r²SCAN+rVV10 on r²SCAN geometries gives an isolated Al atom dissolved in low-density a-SiO2 (q = +1, cell-to-cell mean) (remark: not checked against measurements; the glass is a bond-switching model; an electronic state is unsure) a diffusion barrier for 10 Å of travel starting at the global-minimum site of 2.44 eV. RPBE//rev-vdW-DF2 predicts that TiCl3 on Al-terminated Al3Ti(110) (remark: the same calculation in rev-vdW-DF2 missed its lab check) has an adsorption energy E_ads (negative = bound) of -1.54 eV and a formation energy referenced to solid Ti and gas-phase HCl and H2 of -4.37 eV. r²SCAN+rVV10 gives one H2O molecule in hydrogenated amorphous SiC with 42 atomic percent hydrogen (simulated as Si40C44H60) (saddle point at one cell's diffusion bottleneck, centred 1.4 Å from the closest atom of the pristine glass, with a shortest contact of 1.45 Å (H–H)) (remark: the glass is a bond-switching model) a harmonic wavenumber ν̃ of the highest-frequency guest mode in a rigid glass matrix of 3760 1/cm, a 2nd highest harmonic frequency from the guest-only partial Hessian of 3540 1/cm, a rigid-host harmonic frequency ω of guest mode 3 (in descending order of frequency) of 1550 1/cm, a guest harm. vib. freq. (4th highest, glass fixed) of 500 1/cm, a guest harm. vib. freq. (5th highest, glass fixed) of 430 1/cm and a guest harm. vib. freq. (6th highest, glass fixed) of 270 1/cm. PBE0-D3(BJ) gives gaseous RuHF4 a molecular dipole moment of 0.52 D, a HOMO energy, E_HOMO of -9.84 eV, a calculated HOMO-LUMO energy gap of 4.15 eV, a zero-point energy (ZPE) of 43.4 kJ/mol, a standard entropy S° at 298 K of 338 J/(mol K) and a harmonic frequency of the mode with the highest IR intensity of 730 1/cm. r2SCAN gives tetragonal (P42/nmc) Hf0.5Zr0.5O2 with uncompensated vacancies on 3.12% of the O sites (stress-free, one quasi-random Hf16Zr16O62 cell) (remark: the same calculation in r2SCAN+rVV10 missed its lab check) an energy relative to the polar orthorhombic Pca2_1 phase of 46.0 meV per formula unit. B3LYP-D4/C-PCM gives the first intermediate in the aqueous cleavage of the Si-O bond of Si(OH)3-OSi(OH)3 (a cluster model of SiO2) by HF2⁻ with NH4⁺ (3 further explicit waters, etchant at 1 mol/L, its parts already together, associative path; at this point: adduct) an internuclear distance of the scissile Si–O bond to the leaving group of 1.707 angstrom, a new Si–F bond length of 1.748 angstrom and an angle subtended at the central atom by the added group and the leaving group of 178 degrees. r2SCAN predicts that interstitial C at the asymmetric 52.2° grain boundary (3 -4 0)/(2 -11 10) (Σ75) in CsCl-type NiAl (site ranked 56 of 108 from the most stable by a learned potential, 0.81 solute atoms per nm²) (remark: not checked against measurements) has a segregation energy E_seg referenced to the lowest-energy site in bulk NiAl (negative = favorable) of -0.85 eV. r²SCAN with HSE06 band edges predicts that B in an interstitial position in sinoite (N2OSi2) (at the chemical-potential limit giving the lowest formation energy, Δμ(B) = -0.45 eV (elemental reference)) (remark: a lower state may be missing; an unsure finite-size correction; not checked against measurements) has a defect formation energy at the valence band maximum (q = +3) of -0.63 eV and a defect formation energy at the valence band maximum (q = -3) of 20.10 eV.